At the r2SCAN+rVV10 level, monoclinic SiTeS (space group #9) shows an energy of formation of -0.37 eV/atom.
According to r2SCAN, BaNiTe3 (space group Pm-3m) has an energy of formation of -0.72 eV/atom.